Computed values

r2SCAN+U run on monoclinic Pr2CuFeO6 in #14 (remark: 4f moments left out) finished: largest atomic magnetic moment = 3.77 Bohr magnetons, saturation magnetic polarisation J_s = 0.30 T, ferromagnetic stabilization energy relative to the lowest competing magnetic order = -190 meV per magnetic atom
r²SCAN run on tetragonal Mg3Ag4 in #139 finished: mean atomic volume = 17.8 A^3/atom
r²SCAN run on orthorhombic BaY2NiO5 in #71 finished: crystallographic density D_x = 6.15 g cm⁻³, formation energy with respect to competing phases = 12 meV/atom, cohesive energy of the solid = 6.29 eV atom⁻¹
r2SCAN+U+rVV10 run on trigonal FeIrBr6 in #163 finished: r2SCAN+U BTE 4ph share of heat-carrying phonon scattering at T = 300 K = 7.3 %, Λ_50 (r2SCAN+U phonon BTE, 300 K) = 29.0 nm
Boltzmann equation in r2SCAN run on tetragonal AgCuHgSnTe4 in #82 finished: off-diagonal fraction κ_OD/κ_L at 300 K (BTE, r2SCAN) = 5.00 %, mean relative phonon linewidth at 300 K (r2SCAN) = 4.3 %
OFR2 run on A15 V3Pt finished: calculated band gap = 0.00 eV [experiment: band gap = 0 eV (A15, a metal, no gap)]
HSE run on orthorhombic RbSr2BiO5 in #71 finished: calculated minimum direct band gap = 2.87 eV
r²SCAN run on rhombohedral NiIrF6 in #148 finished: bulk modulus = 46 GPa
Boltzmann equation in r2SCAN+U+rVV10 run on CaCo2O4 in I41/a finished: coherence fraction κ_C/κ_L at 300 K (r2SCAN+U, BTE) = 7.58 %, mean phonon Γ/ω at 300 K (r2SCAN+U BTE) = 2.09 %
GGA-PBEsol run on tetragonal Li3Cd in #139 finished: minimum eigenvalue of the electron-phonon resistivity tensor ρ_e-ph at 300 K = 11.20 μΩ-cm, ρ_max/ρ_min over crystal directions = 1.05, phonon contribution to the electrical resistivity at 77 K (Ziman formula) = 1.79 μΩ-cm, relative temperature coefficient of the electron-phonon resistivity, d(ln ρ)/dT, at 300 K = 0.372 % per K, Drude transport lifetime τ_tr at T = 300 K = 9.5 fs, unscreened plasma energy ħω_p calculated with the PBEsol functional = 6.71 eV
r²SCAN run on cubic FeIr3(221) in #221 finished: surface energy γ = 2.58 J m-2
r²SCAN run on orthorhombic ordered MgGe0.5Si0.5N2 in #31 finished: net magnetization = 0.00 μ_B/atom